Q: What does PBE give for the (001) surface of face-centered cubic platinum (11.9 Å thick layer)?
A: The nearest-neighbor distance averaged over all atoms is 2.780 Å, the separation of the film's two opposite outermost atomic planes is 9.807 Å and the shortest interatomic distance is 2.768 Å.